Simulation summary

Within r²SCAN+SOC, the TaMoSi (010) surface (Ima2, orthorhombic) (t$_{film}$ = 6.0 Å) (remark: doubtful: it includes the strain energy of another functional's geometry) is found to have a surface formation energy of 3.11 J m-2.
the CuP$_{4}$ (010) surface (P2$_{1}$/c, monoclinic) (t$_{film}$ = 7.3 Å) was studied in HISS (remark: doubtful: it includes the strain energy of another functional's geometry), where its surface formation energy equals 0.67 J m-2.
Within BEEF-vdW, the Ba$_{2}$Cu$_{6}$P$_{3}$ (10$\bar{1}$0) surface (P$\bar{6}$2m, hexagonal) (t$_{film}$ = 13.3 Å) (remark: doubtful: it includes the strain energy of another functional's geometry) is found to have a surface formation energy of 0.61 J m-2.
Within AM05, the Ag$_{4}$Zn (100) surface (C2/m, monoclinic) (t$_{film}$ = 9.5 Å) is found to have a surface formation energy of 1.35 J m-2.
Within r²SCAN, the Rb$_{4}$GaI$_{5}$ (100) surface (I4, tetragonal) (t$_{film}$ = 11.2 Å) is found to have a surface formation energy of 0.12 J m-2.
The (11-20) surface of CdHg3Se2Te2 (R3m) (8.9 Å film) was studied in MACE-MPA-0 (machine-learned potential), where its surface formation energy equals 0.11 J m-2.
the Ba$_{2}$Bi$_{2}$S$_{5}$ (100) surface (C2/m, monoclinic) (t$_{film}$ = 11.8 Å) was studied in SOGGA (remark: doubtful: it includes the strain energy of another functional's geometry), where its surface formation energy equals 0.28 J m-2.
Within HSE06, the MgCd$_{2}$SSe$_{2}$ (11$\bar{2}$0) surface (P3m1, trigonal) (t$_{film}$ = 9.7 Å) (remark: doubtful: it includes the strain energy of another functional's geometry) is found to have a surface formation energy of 0.65 J m-2.
The (110) surface of PdAg2GaF6 (P-1) (6.5 Å film) was studied in SevenNet-l3i5 (machine-learned potential), where its surface formation energy equals 0.29 J m-2.
Within r²SCAN, the BaPt$_{4}$In$_{6}$ (001) surface (I$\bar{4}$2m, tetragonal) (t$_{film}$ = 10.0 Å) is found to have a surface formation energy of 1.04 J m-2.
Within HSE06, the Sc$_{6}$TeO$_{12}$ (10$\bar{1}$1) surface (R$\bar{3}$, rhombohedral) (t$_{film}$ = 11.8 Å) is found to have a surface formation energy of 1.45 J m-2.
Within HSE03+SOC, the IrRhGe$_{4}$ (100) surface (I4$_{1}$/amd, tetragonal) (t$_{film}$ = 8.3 Å) (remark: doubtful: it includes the strain energy of another functional's geometry) is found to have a surface formation energy of 1.13 J m-2.
the MgAgBi (110) surface (F$\bar{4}$3m, cubic) (t$_{film}$ = 16.4 Å) was studied in HSEsol (remark: doubtful: it includes the strain energy of another functional's geometry), where its surface formation energy equals 0.61 J m-2.
Within PET-OMat-S (machine-learned potential), the ordered RbCl$_{0.8}$I$_{0.2}$ (100) surface (C2/m, monoclinic) (t$_{film}$ = 13.6 Å) is found to have a surface formation energy of 0.20 J m-2.
the RhSbO$_{4}$ (010) surface (P2$_{1}$/c, monoclinic) (t$_{film}$ = 6.9 Å) was studied in HSE06, where its surface formation energy equals 1.48 J m-2.
Within r²SCAN+SOC, the BaZnSe$_{2}$ (101) surface (P4$_{2}$/m, tetragonal) (t$_{film}$ = 4.3 Å) (remark: doubtful: it includes the strain energy of another functional's geometry) is found to have a surface formation energy of 0.36 J m-2.
Within PET-OMAD-S (machine-learned potential), the Y$_{2}$PtAg (110) surface (P4/mmm, tetragonal) (t$_{film}$ = 5.0 Å) is found to have a surface formation energy of 0.90 J m-2.
the Zr$_{2}$Sn (100) surface (Pnma, orthorhombic) (t$_{film}$ = 11.8 Å) was studied in MACE-MPA-0 (machine-learned potential), where its surface formation energy equals 1.43 J m-2.
Within r²SCAN, the ordered Mg$_{0.2}$Cd$_{0.4}$Hg$_{0.4}$S (100) surface (I$\bar{4}$m2, tetragonal) (t$_{film}$ = 8.3 Å) is found to have a surface formation energy of 0.40 J m-2.
The (110) surface of ZrAu2Al (Fm-3m) (9.3 Å film) was studied in HSEsol (remark: doubtful: it includes the strain energy of another functional's geometry), where its surface formation energy equals 1.59 J m-2.
Within PET-OMat-S (machine-learned potential), the Zr$_{3}$FeCu (100) surface (C2/m, monoclinic) (t$_{film}$ = 7.8 Å) (remark: doubtful) is found to have a surface formation energy of 1.44 J m-2.
The (100) surface of Sr3In2Sn2 (Immm) (11.4 Å film) was studied in SG4 (remark: doubtful: it includes the strain energy of another functional's geometry), where its surface formation energy equals 0.82 J m-2.
Within HISS, the BeZnS$_{2}$ (010) surface (Cm, monoclinic) (t$_{film}$ = 3.6 Å) (remark: doubtful: it includes the strain energy of another functional's geometry) is found to have a surface formation energy of 0.41 J m-2.
Within r²SCAN, the ScGa$_{2}$N$_{3}$ (010) surface (Cmc2$_{1}$, orthorhombic) (t$_{film}$ = 8.6 Å) is found to have a surface formation energy of 1.71 J m-2.